Simulation summary

[optB88-vdW on rev-vdW-DF2 geometries] clean (-111) surface of monoclinic ZrO2, ordered monolayer of the phosphonic acid C6H6F9O3P (R-PO(OH)2 → RPO3H* + H*, R = 1H,1H,2H,2H-perfluorohexyl, H* on a surface anion) (remark: not checked against measurements; a small difference, which magnifies errors; at one density or more, protons moved, so the layer isn't quite the equation's product): energy change per molecule added on taking the packing density from 2.25 to 3.38 per nm² (negative if energy is released) = -3.1 eV
[optB88-vdW on rev-vdW-DF2 geometries] (111) face of bare nickel, ordered monolayer of the phosphonic acid C12H27O3P (R-PO(OH)2 → RPO3* + H2, R = dodecyl) (remark: not checked against measurements; a small difference, which magnifies errors): energy change per molecule added on taking the packing density from 3.21 to 3.85 per nm² (negative if energy is released) = -0.1 eV, energy change per molecule added on taking the packing density from 3.85 to 4.81 per nm² (negative if energy is released) = -3.6 eV
[r2SCAN+rVV10 on rev-vdW-DF2 geometries] rutile TiO2, clean (110) surface, ordered monolayer of C6H6O (R-OH → RO* + H*, R = phenyl, H* on a surface anion) (remark: not checked against measurements; sensitive to the slab's thickness; a small difference, which magnifies errors): energy change per molecule added on taking the packing density from 2.61 to 3.49 per nm² (negative if energy is released) = -1.3 eV
[optB88-vdW on rev-vdW-DF2 geometries] bare β-Ga2O3(010), ordered monolayer of the alcohol C8H18O (R-OH → RO* + H*, R = octyl, H* on a surface anion) (remark: not checked against measurements; the uncoated surface has a lower, rebuilt form; a small difference, which magnifies errors; at one density or more, includes a rearrangement of the surface): energy change per molecule added on taking the packing density from 1.46 to 2.91 per nm² (negative if energy is released) = -2.2 eV, energy change per molecule added on taking the packing density from 2.91 to 4.37 per nm² (negative if energy is released) = -2.5 eV
[rev-vdW-DF2] (0001)-oriented alpha-quartz SiO2 substrate with 9.7 geminal surface hydroxyls per nm², ordered monolayer of the aminosilane C22H49NSi (O-H* + R-SiMe2(NMe2) → O-SiMe2R* + HNMe2, R = octadecyl) (remark: not checked against measurements; a small difference, which magnifies errors): energy change per molecule added on taking the packing density from 2.44 to 3.25 per nm² (negative if energy is released) = -0.8 eV
[optB88-vdW on rev-vdW-DF2 geometries] α-Al2O3 (surface orientation (0001), no adsorbates), ordered monolayer of the thiol C18H38S (R-SH → RS* + H*, R = octadecyl, H* on a surface anion) (remark: not checked against measurements; a small difference, which magnifies errors): energy change per molecule added on taking the packing density from 2.56 to 3.41 per nm² (negative if energy is released) = -3.7 eV, energy change per molecule added on taking the packing density from 3.41 to 5.11 per nm² (negative if energy is released) = -3.3 eV
[rev-vdW-DF2] (111) face of bare iridium, ordered monolayer of the thiol C6HF5S (R-SH → RS* + ½ H2, R = pentafluorophenyl) (remark: not checked against measurements; a thicker slab probably binds a little more strongly; a small difference, which magnifies errors; at one density or more, a ring has leant over, and binds through its carbons): energy change per molecule added on taking the packing density from 2.62 to 3.14 per nm² (negative if energy is released) = -0.9 eV, energy change per molecule added on taking the packing density from 3.14 to 3.93 per nm² (negative if energy is released) = -0.7 eV
[BEEF-vdW on rev-vdW-DF2 geometries] bare Pt(111), ordered monolayer of the phosphonic acid C18H39O3P (R-PO(OH)2 → RPO3H* + ½ H2, R = octadecyl) (remark: not checked against measurements; a small difference, which magnifies errors): energy change per molecule added on taking the packing density from 3.75 to 4.28 per nm² (negative if energy is released) = -1.4 eV
[optB88-vdW on rev-vdW-DF2 geometries] unmodified GaN (10-10) surface, ordered monolayer of the carboxylic acid C13H23F3O2 (R-COOH → RCOO* + H*, R = 12,12,12-trifluorododecyl, H* on a surface anion) (remark: not checked against measurements; a small difference, which magnifies errors): energy change per molecule added on taking the packing density from 2.43 to 3.04 per nm² (negative if energy is released) = -5.2 eV, energy change per molecule added on taking the packing density from 3.04 to 4.06 per nm² (negative if energy is released) = -3.7 eV
[rev-vdW-DF2] bare rutile SnO2(110), ordered monolayer of the carboxylic acid C13H26O2 (R-COOH → RCOO* + H*, R = dodecyl, H* on a surface anion) (remark: not checked against measurements; sensitive to the slab's thickness; a small difference, which magnifies errors): energy change per molecule added on taking the packing density from 2.33 to 3.11 per nm² (negative if energy is released) = -2.8 eV
[optB88-vdW on rev-vdW-DF2 geometries] bare tetragonal SrTiO3(001), TiO2-ended, ordered monolayer of the thiol C12H26S (R-SH → RS* + H*, R = dodecyl, H* on a surface anion) (remark: not checked against measurements; a small difference, which magnifies errors; at one density or more, protons moved, so the layer isn't quite the equation's product): energy change per molecule added on taking the packing density from 3.30 to 4.95 per nm² (negative if energy is released) = -2.6 eV
[BEEF-vdW on rev-vdW-DF2 geometries] hydroxylated wurtzite ZnO(0001), with 5.6 bridging OH per nm², ordered monolayer of the silanetriol C10H7F17O3Si (O-H* + R-Si(OH)3 → O-Si(OH)2R* + H2O, R = 1H,1H,2H,2H-perfluorodecyl) (remark: not checked against measurements; the polar slab has an unscreened field; the silanes aren't cross-linked; a small difference, which magnifies errors; at one density or more, protons moved, so the layer isn't quite the equation's product; at one density or more, includes a rearrangement of the surface): energy change per molecule added on taking the packing density from 2.22 to 2.77 per nm² (negative if energy is released) = -4.2 eV, energy change per molecule added on taking the packing density from 2.77 to 3.70 per nm² (negative if energy is released) = -0.3 eV